formula & space group & case & method & remark & result \\
\hline
Cl/Si(001)-(2×1) with ε∥ = −3.0% & - & reaction GeH4(g) + Cl* → H* + GeH3Cl(g) (exchange with a surface group; the two bonds swap partners) at a surface Si atom, 2.22 nm² cell & RPBE//r2SCAN+rVV10 & not checked against measurements; includes a rearrangement after desorption & desorption energy of the gaseous product -1.29 eV \\
gaseous MnF & - & name: manganese monofluoride & ωB97M-V//ωB97X-D3(BJ) & - & change in the cation's energy on relaxing from the neutral's geometry -0.12 eV; change in the anion's energy on relaxing from the neutral's geometry -0.03 eV \\
Si2ON2 & Cmc21 & Sn on Si's site & r2SCAN & this charge state isn't settled & distance from the Sn atom to its nearest neighbour, O (charge +1) 1.95 Å; displacement of the Sn atom from the lattice site (charge +1) 0.14 Å \\
aqueous conversion of [Ni(NH2O)(H2O)5]⁺ (octahedral, triplet, ligand bound by 1 amine N) to [Ni(NH2O)(H2O)4]⁺ (octahedral, triplet, ligand bound by 1 O on N and 1 amine N) & - & balanced by liquid water; ligand, in any protonation state: hydroxylamine & PBE0-D3(BJ)/SMD//B3LYP-D4 with no outer waters & not checked against measurements & standard Gibbs energy change at 25 °C 4.1 kJ/mol \\
cyclo[CH(SiCl)CHCHCHCH]* → C5H5* + SiCl* on the Si-terminated IrSi(011) surface (b < a < c) & - & - & harmonic transition-state theory on RPBE//rev-vdW-DF2 & - & log10 of the forward rate constant in s⁻¹ (200 °C) 7.4; log10 of the forward rate constant in s⁻¹ (300 °C) 8.4; log10 of the forward rate constant in s⁻¹ (400 °C) 9.2; log10 of the backward rate constant in s⁻¹ (300 °C, per site at unit coverages) 5.8 \\
gas-phase dissociation AlH3(py)⁻ → AlH2(py) + H⁻ & - & py: pyridine & ωB97M-V//ωB97X-D3(BJ) & not checked against measurements & dissociation energy at 0 K 3.44 eV \\
amorphous InGaZnO4 with a low mass density of 5.24 g cm⁻³ & - & O atom (bonded to 2 In and 1 Ga; 3.19 Å from the defect) at an O vacancy holding two H (charge 0; as two H on metals; the missing O was bonded to 2 In and 2 Zn; nearest metals Zn at 2.1 Å, In at 2.2 Å, Zn at 2.6 Å, In at 3.2 Å and Ga at 3.4 Å) & r2SCAN & such values missed their lab check; a learned potential made the glass; includes a lasting rearrangement of the glass & quadrupole coupling C_Q of ¹⁷O 4.94 MHz; field-gradient asymmetry η 0.32 \\
gas-phase dissociative ionization e⁻ + SbH2Et → SbHEt⁺ + H + 2 e⁻ & - & - & PBE0-D3(BJ)//ωB97X-D3(BJ) & not checked against measurements & thermochemical threshold energy at 0 K 10.43 eV \\
gaseous AlF3(py)⁻ & - & doublet, anion of: trifluoro(pyridine)aluminium & ωB97X-D3(BJ) & - & zero-point energy 2.604 eV \\
monolayer GaS on a polar monolayer of CuInP2S6 & - & √3×√3 on 1×1 cells, rotated by 30°, the polar layer strained to fit, the polar layer's dipole towards GaS, which lies on its side with the Cu & HSE06 on r2SCAN+rVV10 geometries & not checked against measurements & valence band maximum relative to the vacuum above (at K in the supercell's folded zone) -6.547 eV; share of the valence band maximum on layer 1 from the bottom 100 %; share of the valence band maximum on layer 2 from the bottom 0.00 %; conduction band minimum relative to the vacuum above (at Γ in the supercell's folded zone) -3.856 eV; share of the conduction band minimum on layer 1 from the bottom 94 %; share of the conduction band minimum on layer 2 from the bottom 6 % \\
Ag & Fm-3m & free-standing 1.9 nm thick (111) film, 8 atomic layers & RPBE on rescaled r2SCAN geometries & this method missed its lab check on elements' work functions & work function 4.18 eV \\
HfSi & Pnma & Si_Hf–V_Hf defect complex & RPBE & the same calculation in r2SCAN missed its lab check on diffusion in compounds & effective formation energy (stoichiometric crystal at 300 °C) 4.81 eV \\
the reaction CH2CCHC(CH2)OH* → CH2CCHC(CH2)O* + H* on Mo(111) & - & - & r2SCAN+rVV10//rev-vdW-DF2 & not checked against measurements & reaction energy (each species adsorbed separately) -1.38 eV \\
beta1-Cu3Al & Fm-3m & r2SCAN structure & PBEsol & the lattice has imaginary phonons at 295 K in one or more functionals & product ρλ of resistivity and mean free path (constant mean free path) 7.13 ×10⁻¹⁶ Ω m² \\
gas-phase reaction W(C2Me2)(CO)5 → W(CO)5 + butyne & - & C2Me2: 2-butyne, butyne: 2-butyne & a collision-limit estimate on ωB97M(2)//PBE0-D3(BJ) & not checked against measurements & log10 of an upper bound on the high-pressure rate constant in s⁻¹ (200 °C) 2.5; log10 of an upper bound on the high-pressure rate constant in s⁻¹ (300 °C) 5.2; log10 of an upper bound on the high-pressure rate constant in s⁻¹ (400 °C) 7.1 \\
HfO2 (Pca2₁) doped with Ce at 6.25% of the cation sublattice & - & (001) film at 0% biaxial strain, one quasi-random Hf30Ce2O64 cell, uniform polarization reversal with oxygen crossing the cation planes, through Pbcm & r2SCAN & the same calculation in r2SCAN+rVV10 missed its lab check; real films switch at far lower fields & intrinsic coercive field from the path's steepest slope (forward) 18.1 MV/cm; intrinsic coercive field from the path's steepest slope (backward) 18.1 MV/cm \\
amorphous In-Ga-Zn-O (In:Ga:Zn = 5:1:6) & - & O atom (bonded to 3 In and 2 Zn; 2.49 Å from the defect) at interstitial H (charge +1; as a hydroxyl; nearest metals Zn at 2.2 Å, Zn at 2.5 Å, In at 2.6 Å, In at 2.7 Å and Ga at 2.9 Å) & LAK on r2SCAN geometries & such values missed their lab check; a learned potential made the glass & quadrupole coupling C_Q of ¹⁷O -1.49 MHz \\
amorphous HfO2 with 6.7 OH per nm² & - & reaction O-H* + Ru(tmm)(CO)3 → O-Ru(CO)3(tmm·H)* (Ru(tmm)(CO)3 = tricarbonyl(trimethylenemethane)ruthenium) at a full inhibitor layer of bis(dimethylamino)dimethylsilane (bound by SiMe2(NMe2)2 + H* → SiC4H12N* + C2H7N; 1.7 per nm²), 1.19 nm² cell & r2SCAN+rVV10 & not checked against measurements; one patch of a glass that a learned potential made & transition-state energy (relative to the separated reactants) 1.48 eV; activation barrier (from the adsorbed state) 2.02 eV; shift of the transition-state energy by the inhibitor (inhibited less uninhibited surface, each at its best site) 1.18 eV; reaction energy (from the separated reactants to the adsorbed products) 0.98 eV \\
interstitial B at the Σ7 (321)[-111] symmetric tilt grain boundary in bcc W & - & one B atom per 0.38 nm² of boundary, pulled along its normal at 0 K with the lateral lattice held, 60-site bicrystal 5.5 Å across at its narrowest with boundaries 13 Å apart & PBEsol & not checked against measurements; usually a few % past an instability & ideal tensile strength (the highest normal stress) 39.1 GPa \\
NiSi & Pnma & Li atom occupying a Si lattice site & RPBE on r2SCAN geometries & not checked against measurements & solution energy (against bulk Li and bulk Si) 0.36 eV \\
gaseous AlH(AsH3) & - & name: (arsine)hydridoaluminium & ωB97M-V//ωB97X-D3(BJ) & the neutral has a lower form & ground-state spin multiplicity 1 \\
beta-Si3N4 & P63/m & P on Si's site next to a vacancy of N, charge -1, spin 1/2, on the N site with 3 Si at a mean 1.74 Å, about C1 symmetry, nucleus: Si with 4 N at 1.73 to 1.74 Å, 3.14 Å from the atom with the most spin & HSE06 & this charge is never the stable one & net spin on the atom (in its Voronoi cell) 0.009 electrons; net s spin on the atom (in its PAW sphere) 0.004 electrons; net p spin on the atom (in its PAW sphere) 0.005 electrons \\
GaAs & - & Ag atom occupying a Ga lattice site & r2SCAN & - & distance from the Ag atom to its nearest neighbour, As (charge -1) 2.49 Å; displacement of the Ag atom from the lattice site (charge -1) 0.01 Å; distance from the Ag atom to its nearest neighbour, As (charge -2) 2.48 Å; displacement of the Ag atom from the lattice site (charge -2) 0.02 Å \\
pristine monoclinic ZrO2(-111) & - & O atom (bonded to H and C, and to Zr of the surface; donating an H bond to O) of intact adsorbed MeOH, coverage 0.75 per nm² & r2SCAN on r2SCAN+rVV10 geometries & - & Bader charge of O (ground state) -1.28 e; Bader charge of O (with the core hole, counting its charge) -0.77 e; adsorbate's gain of Bader electrons with the core hole (which overstates the charge transfer) 0.22 \\
AlN in the B4 (wurtzite) structure & - & (0001) film at +2% biaxial strain, single domain & LDA & not checked against measurements & piezoelectric constant e33 2.07 C/m²; piezoelectric constant e31 -0.56 C/m²; piezoelectric constant e15 -0.23 C/m²; piezoelectric constant e31,f of a clamped film -1.31 C/m² \\
•N≡Ga2Al center near the Si3N4 interface with polar Al0.25Ga0.75N surfaces & - & 1.1 Å into the Al0.25Ga0.75N from interface 2, the N face, (000-1), of Al0.25Ga0.75N against Si3N4, Fermi level at the VBM of Al0.25Ga0.75N, against H2 molecules & HISS & one site in one model; not checked against measurements & formation energy from the H-passivated site (charge 0) 2.65 eV; formation energy from the H-passivated site (charge -1) 4.63 eV \\
O-deficient, Y-doped monoclinic Hf0.5Zr0.5O2 (P21/c), 6.25% of cation sites holding Y and 1.56% of O sites empty for charge neutrality & - & clamped to the polar phase's (001) plane at -3% biaxial strain, in its own lowest orientation, one quasi-random Hf15Zr15Y2O63 cell & PBEsol & not checked against measurements & mean static permittivity (at fixed strain) 17.9; static permittivity normal to the film (at fixed strain, with its long axis along the film's normal and its twofold axis in the film's plane) 15.7; mean optical permittivity 5.08; lowest principal static permittivity (at fixed strain) 15.5; middle principal static permittivity (at fixed strain) 18.6; highest principal static permittivity (at fixed strain) 19.7 \\
HCHO on Si-terminated RhSi(011) in the MnP structure, indexed with b < a < c & - & - & detailed balance with unit sticking on optB88-vdW//rev-vdW-DF2 & the same calculation in rev-vdW-DF2 missed its lab check on binding energies & log10 of the desorption rate constant in s⁻¹ (200 °C) 1.0; log10 of the desorption rate constant in s⁻¹ (300 °C) 3.8; log10 of the desorption rate constant in s⁻¹ (400 °C) 5.7 \\
H adatom overlayer on Ir(211) & - & 1.09 nm² cell & optB88-vdW//rev-vdW-DF2 & - & mean formation energy per adsorbate (0.9 per nm², against H2(g)) -0.71 eV; mean formation energy per adsorbate (5.5 per nm², against H2(g)) -0.75 eV; mean formation energy per adsorbate (9.1 per nm², against H2(g)) -0.60 eV; mean formation energy per adsorbate (11.0 per nm², against H2(g)) -0.57 eV; mean formation energy per adsorbate (12.8 per nm², against H2(g)) -0.52 eV; mean formation energy per adsorbate (14.6 per nm², against H2(g)) -0.48 eV \\
gaseous TaH2Cl2 & - & name: dichlorodihydridotantalum & ωB97M-V//ωB97X-D3(BJ) & - & Ta 5d share of the extra electron's orbital in the relaxed anion 84 %; Cl 3p share of the extra electron's orbital in the relaxed anion 12 %; share of the extra electron's orbital in the relaxed anion that lies outside the free atoms' occupied shells 4 %; root-mean-square radius of the extra electron's orbital in the relaxed anion 1.5 Å \\
gaseous NO2 & - & name: nitrogen dioxide & binary-encounter-Bethe (BEB) theory on Hartree-Fock orbitals with an ωB97M-V threshold & not checked against measurements & electron-impact ionization rate coefficient (Maxwellian electrons, kT = 2 eV) 3.2e-17 m³/s; electron-impact ionization rate coefficient (Maxwellian electrons, kT = 3 eV) 3.4e-16 m³/s; electron-impact ionization rate coefficient (Maxwellian electrons, kT = 5 eV) 2.8e-15 m³/s; electron-impact ionization rate coefficient (Maxwellian electrons, kT = 10 eV) 1.8e-14 m³/s \\
a-GaZnO (Ga:Zn = 2:1) & - & Ga atom (neighbours O at 1.89, 1.89 and 1.91 Å; nearest metal Ga at 2.78 Å; 1.73 Å from the defect) with the most spin in its sphere at an O vacancy (charge +1; the missing O was bonded to 2 Ga and 1 Zn; nearest metals Zn at 1.6 Å, Ga at 1.7 Å, Ga at 2.7 Å, Ga at 3.2 Å and Ga at 3.5 Å) & LAK on r2SCAN geometries & not checked against measurements; a learned potential made the glass; the isotropic part lacks core polarization; this form is never the stable one in HSE06 & isotropic ⁶⁹Ga hyperfine coupling 2404 MHz; principal ⁶⁹Ga hyperfine value (smallest in size) 2323 MHz; principal ⁶⁹Ga hyperfine value (middle in size) 2326 MHz; principal ⁶⁹Ga hyperfine value (largest in size) 2563 MHz \\